First-principles data

Sn3S4Te2 (P3m1) by r2SCAN+rVV10 -> lattice constant a 3.796 Å, lattice constant c 18.79 Å, density 5.237 g/cm³, mean distance to the nearest neighbour 2.676 Å
CaHfGeO5 (C2/c) by HSE06 -> lattice constant a 6.875 Å, lattice constant b 9.100 Å, lattice constant c 7.475 Å, density 5.757 g/cm³, mean distance to the nearest neighbour 1.877 Å, β of the conventional cell 113.7 °
tetragonal NaLiSrSiO₄ (I-4), ε_biax = -1% in the (001) plane by r2SCAN -> lattice constant a 5.294 Å, lattice constant c 6.757 Å, density 3.676 g/cm³, mean distance to the nearest neighbour 1.870 Å, shortest distance from Si to its first shell of neighbours 1.642 Å, longest distance from Si to its first shell of neighbours 1.642 Å
trigonal In₄Al₂P₃Sb₃ (P3m1), uniaxial strain ∥ [11-20]: -1.6% by r2SCAN -> lattice constant a 4.319 Å, lattice constant c 21.22 Å, density 4.760 g/cm³, mean distance to the nearest neighbour 2.568 Å, shortest distance from Al to its first shell of neighbours 2.363 Å, longest distance from Al to its first shell of neighbours 2.668 Å